DFT results

We ran PBEsol on r²SCAN geometries on Pd_Ru substitutional defect in amorphous Ru<sub>72</sub>B<sub>28</sub> (mean value over the sites sampled) (remark: not checked against measurements; a learned potential made the glass; some hops differ from the host atom's; sites were chosen for an easy hop of the host's atom) and found that its defect-pair binding energy with a neighbouring V_Ru (positive: attractive, negative: repulsive) is 0.35 eV.

We ran PBEsol on r²SCAN geometries on Hf on Ru's site in amorphous Ru70Ta30 (mean over sites) (remark: not checked against measurements; a learned potential made the glass; some hops differ from the host atom's; only 2 sites gave a value; sites were chosen for an easy hop of the host's atom) and found that its defect-pair binding energy with a neighbouring V_Ru (positive: attractive, negative: repulsive) is 0.81 eV.

We ran PBEsol on r²SCAN geometries on Re_Ru substitutional defect in amorphous Ru<sub>50</sub>Ti<sub>50</sub> (mean value over the sites sampled) (remark: not checked against measurements; a learned potential made the glass; sites were chosen for an easy hop of the host's atom) and found that its defect-pair binding energy with a neighbouring V_Ru (positive: attractive, negative: repulsive) is -0.04 eV and its vacancy exchange barrier with a neighboring Ru vacancy is 0.68 eV.

We ran PBEsol on r²SCAN geometries on Bi on Ru's site in amorphous Ru50Zr50 (mean over sites) (remark: not checked against measurements; a learned potential made the glass; sites were chosen for an easy hop of the host's atom) and found that its defect-pair binding energy with a neighbouring V_Ru (positive: attractive, negative: repulsive) is 0.32 eV.